According to HSE06, the calcium manganese iodide Ca2MnI6 (space group P-31m, #162) (at 1 GPa) has a net moment of 0.56 μB/atom.
According to BLYP, the Mn-Au-Li compound MnAuLi (space group I4mm, #107) (↑↑↓) has a net moment of 0.42 μB/atom.